First-principles data

When bis(ethylbenzene)molybdenum adsorbed on a full inhibitor layer of acetylacetone (enol) (bound by Hacac + OH* → C5H7O2* + H2O; 3.6 per nm²) on amorphous Al$_2$O$_3$ surface with an OH density of 7.2 nm⁻² (supercell area of 1.11 nm²) is calculated with HSE06-D3(BJ)//r²SCAN+rVV10 (remark: not checked against measurements; crowded by its periodic images; one patch of a glass that a learned potential made; the slab has a lower form), the molecular adsorption energy (negative if bound) is -0.88 eV.
When MoOF4 adsorbed on a full inhibitor layer of acetylacetone (enol) (bound by Hacac → C5H7O2* + ½ H2; 3.3 per nm²), less one molecule per cell, on clean (110) facet of Mo (supercell area of 1.54 nm²) is calculated with r²SCAN+rVV10 (remark: not checked against measurements), the molecular adsorption energy (negative if bound) is -3.30 eV.
We ran rev-vdW-DF2//r²SCAN+rVV10 on (cyclopentadienyl)tris(dimethylamido)hafnium adsorbed on amorphous SiO2 with 4.1 OH per nm² (1.45 nm² cell) (remark: not checked against measurements; one patch of a glass that a learned potential made; the slab has a lower form) and found that its molecular adsorption energy (negative if bound) is -1.15 eV.
We ran rev-vdW-DF2//r²SCAN+rVV10 on tricarbonyl(trimethylenemethane)ruthenium adsorbed on a full inhibitor layer of acetic acid (bound by AcOH → C2H3O2* + ½ H2; 5.6 per nm²), less one molecule per cell, on clean TiN(100) surface (supercell area of 1.78 nm²) (remark: not checked against measurements) and found that its molecular adsorption energy (negative if bound) is -0.79 eV.
We ran r²SCAN+rVV10 on tetrakis(tert-butoxo)hafnium adsorbed on a full inhibitor layer of butanethiol (bound by BuSH → C4H9S* + ½ H2; 5.7 per nm²), less one molecule per cell, on clean (0001) facet of Ru (supercell area of 1.57 nm²) (remark: not checked against measurements) and found that its molecular adsorption energy (negative if bound) is -0.83 eV.
When tetrakis(tert-butoxo)hafnium adsorbed on a full inhibitor layer of acetylacetone (enol) (bound by Hacac + NH2* → C5H7O2* + NH3; 3.4 per nm²), less one molecule per cell, on a-Si$_3$N$_4$ with 4.3 NH$_2$/nm² and 4.3 NH/nm² (supercell area of 1.16 nm²) is calculated with r²SCAN+rVV10 (remark: not checked against measurements; crowded by its periodic images; one patch of a glass that a learned potential made; the slab has a lower form), the molecular adsorption energy (negative if bound) is -1.44 eV.
We ran rev-vdW-DF2//r²SCAN+rVV10 on MoF6 adsorbed on a full inhibitor layer of acetylacetone (enol) (bound by Hacac → C5H7O2* + ½ H2; 2.7 per nm²), less one molecule per cell, on clean (110) facet of W (supercell area of 1.48 nm²) (remark: not checked against measurements) and found that its molecular adsorption energy (negative if bound) is -3.18 eV.
When HfCl4 adsorbed on a full inhibitor layer of HCOOH (bound by HCOOH → CHO2* + ½ H2; 6.7 per nm²) on bare Cu(111) (1.48 nm² cell) is calculated with optB88-vdW//r²SCAN+rVV10 (remark: not checked against measurements; the inhibitors move aside, over an unknown barrier), the molecular adsorption energy (negative if bound) is -1.70 eV.
When H2O adsorbed on a full inhibitor layer of methanesulfonic acid (bound by MeSO3H + OH* → CH3SO3* + H2O; 4.2 per nm²) on amorphous HfO$_2$ surface with an OH density of 6.7 nm⁻² (supercell area of 1.19 nm²) is calculated with HSE06-D3(BJ)//r²SCAN+rVV10 (remark: r2SCAN+rVV10 missed its lab check on layers' densities and losses; one patch of a glass that a learned potential made), the molecular adsorption energy (negative if bound) is -0.85 eV.